{"compound": "reaction Cu(CH3)* → Cu* + CH3* on Al/Cu-terminated θ-CuAl2(101)", "method": "rev-vdW-DF2", "Cu-C separation at the saddle point for the dissociating bond [Å]": 2.83, "absolute value of the transition-state imaginary frequency, frozen slab [cm⁻¹]": 57, "net charge on the adsorbate at the saddle point (Bader partitioning) [e]": -1.57, "zero-point energy contribution to the forward activation barrier [eV]": -0.01}
{"compound": "reaction of adsorbed cyclo[C(CH2)CHCHCHCH] with adsorbed O to adsorbed cyclo[C(CH)CHCHCHCH] and OH on Ir(100)", "method": "rev-vdW-DF2", "remark": "this method missed its lab check", "reaction barrier referenced to the separately adsorbed reactants [eV]": 1.25}
{"compound": "gaseous SiH2Me2", "system": "name: dimethylsilane", "method": "binary-encounter-Bethe (BEB) theory on G0W0 levels//ωB97X-D3(BJ)", "remark": "not checked against measurements", "electron impact energy at maximum σ_ion [eV]": 67}
{"compound": "indium arsenide", "space_group": "F-43m", "system": "sheared along [11-2] on (111), cell otherwise free to relax", "method": "DFT-r2SCAN", "ε⊥ (normal to the slip plane) at shear strain γ = 21% [%]": -0.3, "ε⊥ (normal to the slip plane) at shear strain γ = 24.5% [%]": -0.5, "ε⊥ (normal to the slip plane) at shear strain γ = 28% [%]": -0.8, "ε⊥ (normal to the slip plane) at shear strain γ = 31.5% [%]": -1.1, "ε⊥ (normal to the slip plane) at shear strain γ = 35% [%]": -1.5, "ε⊥ (normal to the slip plane) at shear strain γ = 38.5% [%]": -2.0}
{"compound": "gaseous Pt(OOH)F5", "method": "ωB97M-V//ωB97X-D3(BJ)", "remark": "the singlet is spin-contaminated, so the true gap may be twice this; a species has a lower, rearranged form; strong spin-orbit coupling is left out", "E(singlet) − E(triplet) [kJ mol⁻¹]": 1.2}
{"compound": "InGaZnO4 (R3m) with La on 6.25% of the In sites (7.7×10²⁰ cm⁻³)", "system": "crystal with Ga and Zn in separate layers, periodic array of neutral dopants, at the undoped r2SCAN lattice, no spin-orbit coupling", "method": "LAK on r²SCAN geometries", "remark": "the same calculation in HSE06 missed its lab check", "calculated dopant-induced band-gap change ΔEg between host-derived band edges [eV]": 0.088}
{"compound": "added Ag atom in a-SiCN:H (H content 39 at.%)", "system": "defect charge 0, energetically preferred site of each cell, arithmetic mean over cells", "method": "r²SCAN+rVV10 on r²SCAN geometries", "remark": "not checked against measurements; the glass is a bond-switching model", "insertion energy relative to bulk Ag [eV]": 2.14, "dissolution energy with respect to a free Ag atom [eV]": -1.03}
{"compound": "ordered Hf0.5Zr0.5O2", "space_group": "Pc", "system": "Pt-on-Hf substitution, polar orthorhombic phase, Hf and Zr in alternate (001) planes, charge +1, spin 1/2, about C1 symmetry, nucleus: Hf with 7 O at 2.01 to 2.43 Å, 2.43 Å from the atom with the most spin", "method": "DFT-HSE06", "remark": "hardly checked against measurements for such a metal; the isotropic part lacks core polarization", "principal component of A(¹⁷⁷Hf) with the smallest absolute value [MHz]": -5.06, "¹⁷⁷Hf principal hyperfine coupling constant (middle by magnitude) [MHz]": -5.40, "largest-magnitude principal value of the ¹⁷⁷Hf hyperfine tensor [MHz]": -6.02}
{"compound": "adsorbed Mg2 cluster on an α-cristobalite SiO2(101) slab with areal densities of 2.4 nm⁻² for OSi(CH3)3 and 2.4 nm⁻² for OH", "system": "putative global minimum, unreacted with the surface", "method": "rev-vdW-DF2", "remark": "the same calculation in r2SCAN+rVV10 missed its lab check; an atom lies within the surface", "E_form per atom (vs. bulk metal) [eV]": 1.19, "binding energy per atom relative to free atoms (positive = bound) [eV]": 0.18}
{"compound": "underdense amorphous InGaZnO4 of density 4.75 g/cm³", "system": "O atom (of those within 4 Å) whose 1s level changes most at an O vacancy holding one H (charge +1)", "method": "HSE06 ΔSCF on r²SCAN geometries", "remark": "not checked against measurements; a learned potential made the glass; some sites include a lasting rearrangement of the glass", "1σ width of the O 1s core-level shift (CLS) distribution for 24 sites [eV]": 0.37}
{"compound": "Al2O3 on (001)-oriented Si", "system": "interstitial H (charge -1; 0.9 Å into the Si from the interface; nearest its centre are H at 0.0 Å, Si at 1.5 Å and O at 2.4 Å) in a stack", "method": "PBEsol on HSE06 geometries", "remark": "atoms' shifts narrowly missed their lab check; one small model of the interface", "defect-induced chemical shift of the silicon 2p binding energy (initial state, one atom, lower-valued of 2 environments at 2.9 Å from the defect centre) [eV]": -0.44, "defect-induced initial-state Si 2p binding-energy shift for one atom 2.9 Å from the defect center (higher-valued of 2 site types at that distance) [eV]": -0.29, "defect-induced chemical shift of the silicon 2p binding energy (initial state, one atom, lower-valued of 2 environments at 3.0 Å from the defect centre) [eV]": -0.26, "defect-induced initial-state Si 2p binding-energy shift for one atom 3.0 Å from the defect center (higher-valued of 2 site types at that distance) [eV]": -0.20, "defect-induced Si 2p core-level binding-energy shift without final-state effects, for an individual atom 3.2 Å from the defect centre [eV]": -0.06, "defect-induced Si 2p core-level binding-energy shift without final-state effects, for an individual atom 3.5 Å from the defect centre [eV]": -0.18}
{"compound": "ordered Ga0.25Al0.75P", "space_group": "P-43m", "system": "C-on-Ga substitution, atomically ordered alloy", "method": "DFT-HSE06", "nearest-neighbour C–P distance, charge state +1 [Å]": 1.97, "displacement of C from the lattice site in charge state +1 [Å]": 0.03, "nearest-neighbour C–P distance, charge state -1 [Å]": 1.84, "displacement of C from the lattice site in charge state -1 [Å]": 0.86}
{"compound": "gas-phase dissociative electron attachment e⁻ + CoCp(PF3) → CoCp + PF3⁻", "method": "B2GP-PLYP-D3(BJ)//ωB97X-D3(BJ)", "remark": "not checked against measurements", "thermodynamic energy threshold E_thr at 0 K [eV]": 2.36}
{"compound": "gas-phase conversion of Hf(CH3O)Cl3 to Hf(CH3O)2Cl2 via protonolysis by CH3OH with release of HCl", "method": "transition-state theory with Eckart tunneling on PW6B95-D3(BJ)//ωB97X-D3(BJ)", "remark": "the same calculation in ωB97M-V missed its lab check on rates", "log10 k at 100 °C (high-pressure limit, k in cm³ molecule⁻¹ s⁻¹)": -15.7, "log10 k at 200 °C (high-pressure limit, k in cm³ molecule⁻¹ s⁻¹)": -15.4, "log10 k at 300 °C (high-pressure limit, k in cm³ molecule⁻¹ s⁻¹)": -15.1, "log10 k at 400 °C (high-pressure limit, k in cm³ molecule⁻¹ s⁻¹)": -14.9}
{"compound": "HfO2 (polar orthorhombic Pca2₁) doped with Ba on 6.25% of the cation sublattice and charge-balanced by vacancies on 3.12% of O sites", "system": "(001) film, +2% biaxial strain, one Hf30Ba2O62 SQS, lowest-barrier unconstrained switching path found, 32 f.u.", "method": "DFT (LDA)", "remark": "not checked against measurements", "ferroelectric switching barrier [meV per formula unit]": 35.0}
{"compound": "amorphous In-Ga oxide (In:Ga = 1:5)", "system": "H atom (of a hydroxyl; nearest O at 0.984 and 1.70 Å; its O has Ga at 1.98 Å (which has 5 O), In at 2.11 Å (4 O)) at interstitial H (charge -1; as a hydroxyl; nearest metals Ga at 2.4 Å, In at 2.6 Å, Ga at 2.6 Å, Ga at 2.9 Å and In at 3.2 Å)", "method": "DFT-r2SCAN", "remark": "such values missed their lab check, which had only other elements; a learned potential made the glass; metals trap two of the electrons, and in HSE06 such forms are almost never as stable as charge +1; includes a lasting rearrangement of the glass", "²H quadrupole coupling constant C_Q [MHz]": 0.229, "ηQ": 0.08}
{"compound": "H2 over fluorinated c-Y2O3(111) (bixbyite, 3.1 F_br per nm²)", "system": "intact molecule, surface coverage 0.52 nm^-2", "method": "r²SCAN+rVV10", "shortest H_ads–Y_surf bond distance [Å]": 2.67, "maximum adsorption-induced H–H bond length change [Å]": 0.009}
{"compound": "amorphous In-Zn oxide (In:Zn = 1:3)", "system": "O atom (bonded to 3 In and 1 Zn; 3.11 Å from the defect) at an O vacancy (charge +2; the missing O was bonded to 1 In and 3 Zn; nearest metals Zn at 2.1 Å, Zn at 2.1 Å, In at 2.5 Å, Zn at 2.8 Å and In at 3.3 Å)", "method": "LAK on r²SCAN geometries", "remark": "such values missed their lab check; a learned potential made the glass", "C_Q(¹⁷O) [MHz]": 2.40}
{"compound": "SrTiO3/BaZrO3 superlattice (perovskite structure, (111) orientation)", "system": "P1 phase, stress-free 1/1 cation-layer sequence, a ≤ b ≤ c along the pseudocubic axes", "method": "DFT (LDA)", "remark": "the same calculation in r2SCAN+rVV10 missed its lab check; its symmetry isn't settled; omits the quantum motion that keeps real SrTiO3 non-polar", "soft-mode frequency ωs in the a direction [cm⁻¹]": 32, "soft-mode frequency (E ∥ b) [cm⁻¹]": 25, "frequency of the soft mode polarized along c [cm⁻¹]": 126, "fraction of the a-axis ionic permittivity due to the soft mode": 0.53, "fractional soft-mode contribution to ε_ion along b": 0.63, "soft-mode fraction of the ionic dielectric constant along c": 0.15}
{"compound": "additional Cl atom in a-W36Si14N50", "system": "not ZPE-corrected, mean across cells", "method": "PBEsol on rescaled r²SCAN geometries", "remark": "not checked against measurements; a cell of the glass isn't fully settled; the settled glass's own saddles weren't calculated, which makes the barrier unsure; leaves out a cell with no converged saddle; for H in metallic glasses such barriers are mostly above the measured ones; a learned potential made the glass", "activation energy for permeation per atom relative to Cl2 gas [eV]": 3.03, "activation barrier for diffusion [eV]": 4.19}
{"compound": "Si–O bond cleavage in Si(OSiH3)(OH)2-OH (SiO2 cluster model) by HO2⁻ in aqueous solution with the anion's O–O bond left intact", "system": "with 3 extra explicit water molecules and 1 M etchant, via an associative route", "method": "r²SCAN-D4/SMD//B3LYP-D4", "remark": "this method missed its lab check", "activation free energy at 25 °C (largest rise from the reactants or any earlier minimum) [kJ mol⁻¹]": 67.1, "log10 of the Eyring rate constant per bond (s⁻¹) at 25 °C and 1 M etchant": 1.0}
{"compound": "clean (-111)-oriented monoclinic HfO2 surface", "system": "Sn atom (bonded to 4 N, and to 2 O of the surface) of intact adsorbed Sn(NMe2)4, coverage 0.76 × 10¹⁴ cm⁻²", "method": "HSE06 ΔSCF on r²SCAN+rVV10 geometries", "remark": "not checked against measurements", "core-level Sn 3d5/2 binding-energy shift relative to Sn bonded to 4 N in gaseous Sn(NMe2)4 [eV]": -0.38}
{"compound": "wurtzite gallium nitride", "space_group": "P6_3mc", "system": "native N interstitial neighboring a P-on-N substitution, charge 0, spin 1/2, about Cs symmetry, nucleus: Ga with 3 N at 1.92 to 1.97 Å and 1 P at 2.18 Å, 2.18 Å from the atom with the most spin", "method": "r²SCAN on HSE06 geometries", "⁶⁹Ga quadrupole coupling constant [MHz]": 16.8, "net spin within the atom's Voronoi cell [electrons]": 0.010}
{"compound": "amorphous In-Ga-Zn-O (In:Ga:Zn = 3:1:1)", "system": "O atom (bonded to 3 In and 1 Ga; 3.17 Å from the defect) at an O vacancy holding two H (charge 0; as two H on metals; the missing O was bonded to 4 In; nearest metals In at 2.1 Å, In at 2.2 Å, In at 2.4 Å, In at 2.6 Å and In at 3.8 Å)", "method": "LAK on r²SCAN geometries", "remark": "such values missed their lab check; a learned potential made the glass; the structure isn't a minimum in HSE06; the sign means little, as η is near 1", "C_Q(¹⁷O) [MHz]": 1.70}
{"compound": "zirconium trialuminide", "space_group": "I4/mmm", "system": "cleavage along the (101) plane, DO₂₃, cleavage between layers d = 0.49 Å apart, Al outermost on each face", "method": "PBEsol on rescaled r²SCAN geometries", "remark": "not checked against measurements", "relaxed cleavage energy (sum over both faces, 1×1 cell) [J/m²]": 3.81, "unrelaxed work of separation (both surfaces combined) [J/m²]": 4.00, "maximum traction under rigid separation (estimated at the r2SCAN peak-traction opening) [GPa]": 24.2}
{"compound": "bare Nb(110)", "system": "ordered monolayer of the thiol C8H18S (R-SH → RS* + ½ H2, R = octyl)", "method": "optB88-vdW on rev-vdW-DF2 geometries", "remark": "this kind of calculation missed its lab check", "packing density with the lowest energy per molecule among 3.72, 4.34 and 5.21 [molecules/nm²]": 4.34}
{"compound": "amorphous In-Ga-Zn-O (In:Ga:Zn = 1:4:1)", "system": "In atom (neighbours O at 2.07, 2.16, 2.18, 2.21 and 2.32 Å; H at 1.85 Å; nearest metal Ga at 3.02 Å; 1.85 Å from the defect) at interstitial H (charge -1; as H on metal; nearest metals In at 1.9 Å, Ga at 1.9 Å, Zn at 2.6 Å, Ga at 2.8 Å and Zn at 3.1 Å)", "method": "DFT-r2SCAN", "remark": "such values missed their lab check, which had only other elements; a learned potential made the glass; usually not the lowest form at this charge; includes a lasting rearrangement of the glass", "¹¹⁵In nuclear quadrupole coupling constant (C_Q) [MHz]": -147, "ηQ": 0.60}
{"compound": "elementary step SiBr3Cl* → SiBr3* + Cl* on Si-terminated MoSi2(10-11) (hexagonal phase)", "method": "harmonic transition-state theory on r²SCAN+rVV10//rev-vdW-DF2", "remark": "the same calculation in rev-vdW-DF2 missed its lab check on barriers; the surface itself rearranges", "log10 kf(200 °C) in s⁻¹": 2.5, "log10 kf(300 °C) in s⁻¹": 4.3, "log10 kf(400 °C) in s⁻¹": 5.6, "log₁₀(k_−1/s⁻¹), reverse step, per site with θ = 1 for each reacting adsorbate, T = 300 °C": -4.9, "log10 of the reactive sticking coefficient at 300 °C": -8.4}
{"compound": "amorphous gallium zinc oxide with an atomic Ga:Zn ratio of 2:1", "system": "H atom (neighbours Ga at 1.61 Å (which has 4 O), Zn at 2.11 Å (4 O); nearest O at 2.38 and 2.47 Å) at interstitial H (charge -1; as H on metal; nearest metals Ga at 1.6 Å, Zn at 2.1 Å, Ga at 2.3 Å, Ga at 2.9 Å and Ga at 3.1 Å)", "method": "LAK on r²SCAN geometries", "remark": "such values missed their lab check, which had only other elements; a learned potential made the glass; usually not the lowest form at this charge; includes a lasting rearrangement of the glass", "²H quadrupole coupling constant C_Q [MHz]": 0.067, "ηQ": 0.26}
{"compound": "TiTaN2", "space_group": "I41/amd", "system": "Mn migration by the interstitial mechanism, an ordered alloy", "method": "PBEsol on r²SCAN geometries", "remark": "not checked against measurements", "Em along [100] [eV]": 0.59, "activation energy for migration in three dimensions [eV]": 0.63, "transition-state solution energy of Mn, highest saddle, vs. elemental bulk Mn [eV]": 6.47}
{"compound": "cristobalite-like germanium diselenide", "space_group": "I-42d", "system": "interstitial Ni", "method": "DD-RSH-CAM", "remark": "a lower state may be missing; this method missed its lab check on levels", "emission linewidth at room temperature for hole capture by the +1 charge state [eV]": 0.25}
{"compound": "wurtzite aluminum nitride", "space_group": "P6_3mc", "system": "Zr-on-Al substitution neighboring a Zn-on-Al substitution, net charge +1, electron spin 1/2, roughly Cs local symmetry", "method": "PBEsol on HSE06 geometries", "spin population summed over all Al atoms [electrons]": 0.02, "spin population summed over all N atoms [electrons]": 0.91, "spin population summed over all Zn atoms [electrons]": 0.06, "spin population summed over all Zr atoms [electrons]": 0.01}